Calculated properties

Ti2VW3N6 in Imm2 was studied in r²SCAN, where its ΔH_mix relative to VWN₂ (Imm2) and TiWN₂ (Imm2) equals -6.017 meV/atom.